crystal; space group; case; method; remark; result
clean Ru(0001); -; "band of the O-C stretch of CH2 bonded to O and Ru (mixed with the wag of CH2 bonded to O and Ru; one mode per cell) at the reacting site after the step OMe* → H2C=O* + H* (earlier: OMe is adsorbed alone), 1.0 nm² cell"; r2SCAN+rVV10; the product may have lower forms; "mean length of the bonds involved in the stretch 1.398 Å; Cartesian harmonic force constant k coupling the two atoms along their bond 19.4 eV/Å²; relative contribution of the named vibration to the band 72 %"
single interstitial Ta atom in a-Al2O3; -; charge +4, mean over cells' lowest sites; r2SCAN; "this method missed its lab check; a learned potential made the glass"; distance from Ta to its nearest neighbor 1.93 Å
GaN; -; lanthanum on the gallium site (La_Ga), charge +1, 1 unpaired electron; r2SCAN; rough, as its electronic state depends on the k-points; distance of the lanthanum atom from its nominal lattice position 0.18 Å
rutile SnO2; P42/mnm; Rh on Sn's site, charge 0, spin 1/2, about D2h symmetry, nucleus: Sn with 6 O at 2.05 to 2.10 Å, 3.7 Å from the atom with the most spin, mean of 4 alike; HSE06; the isotropic part lacks core polarization; "principal ¹¹⁹Sn hyperfine coupling constant of smallest magnitude 30.5 MHz; A(¹¹⁹Sn) principal value (middle in magnitude) 30.8 MHz; A(¹¹⁹Sn) principal value (largest in magnitude) 33.4 MHz"
gaseous Re(C2H5)F5; -; -; ωB97M-V//ωB97X-D3(BJ); -; ground-state spin degeneracy 2S+1 2
diffusion of the interstitial C in bulk NiSi2; -; -; r2SCAN; this method missed its lab check; migration barrier Em 0.57 eV
dissociation of adsorbed SiHCH2CHCH2 into adsorbed CH2CHCH2 and SiH on Ni/Si-terminated NiSi(010) (lattice parameters b < a < c); -; -; optB88-vdW//rev-vdW-DF2; not checked against measurements; ΔEr (each adsorbed species calculated separately) 0.08 eV
4H-SiC; -; molybdenum on the silicon site (Mo_Si), 4H polytype, quasi-cubic (k) Si site, charge +1, 1 unpaired electron, no free-carrier scattering, 1e20 defects/cm³, averaged over directions; r2SCAN + T-matrix and Boltzmann transport; "this method missed its lab check on dopants that give free carriers; the defect's scattering is probably a little low; leaves out scattering by the defect's spin or reorientation; rough, as its electronic state depends on the k-points"; "lattice contribution to thermal conductivity at 300 K including boundary scattering with Lb = 20 nm 24.4 W m-1 K-1; lattice contribution to thermal conductivity at 300 K including boundary scattering with Lb = 100 nm 49.1 W m-1 K-1; lattice contribution to thermal conductivity at 300 K including boundary scattering with Lb = 1000 nm 78.2 W m-1 K-1"